Computed values

Q: What does ωB97X-D3(BJ) give for the product complex of the gas-phase protolysis Ta(N(CH3)2)5 + CH3CH(CH3)OH → Ta(CH3CH(CH3)O)(N(CH3)2)4 + HN(CH3)2 (singlet)?
A: The H-N distance (bond that the reaction forms) is 1.02 Å and the H-N Mayer bond order (bond that the reaction forms) is 0.93.

Task: estimate the ωB97X-D3(BJ) result for the gas-phase product complex Ta(N(CH₃)₂)4(HCOO)·HN(CH₃)₂ from the protonolysis Ta(N(CH₃)₂)5 + HCOOH (singlet).
Answer: H-N distance (bond that the reaction forms) 1.03 Å and H-N Mayer bond order (bond that the reaction forms) 0.90

Q: What does ωB97X-D3(BJ) give for the transition state of the gas-phase silylation Mo(N(CH3)2)4 + SiH2Cl2 → Mo(N(CH3)2)3(SiHCl2) + HN(CH3)2 (singlet path, step 2 of 2)?
A: The H-N distance (bond that the reaction forms) is 1.07 Å and the H-N Mayer bond order (bond that the reaction forms) is 0.74.